With PW91, we obtain for potassium aluminium tetrafluoride(100) surface (I4̄m2) (11.0 Å film) a calculated E_g^dir of 6.132 eV.

Calculations on AgCuBr₂ (R3m) with DFT (PBEsol) yield a calculated E_g^dir of 0.347 eV.